According to DFT-PBE, TiC metal gate on 2.5 nm HfO2 over a 0.7 nm SiO2 interfacial layer (3 N incorporated in the O plane, 3 Al and 1 Ga in the contact plane) has a separation work of 5.71 J/m2.
At the DFT-PBE level, HfN on 2.5 nm HfO2 and 0.5 nm SiO2, oxygen plane with 3 C, contact plane with 2 W shows a separation work of 8.22 J/m2.
According to DFT-PBEsol, the Y3Si5 contact to 3 × 10²⁰ cm⁻³ doped Si with 1/3 monolayer of B in atomic plane 2 has a separation work of 3.11 J/m2.
According to DFT-PBE, the Ni Σ5(310) GB with B has a separation work of 4.12 J/m2, a GB segregation energy of -1.50 eV per solute, an embrittlement energy of -0.683 eV per solute and a weakest-bound solute segregation energy of -1.50 eV.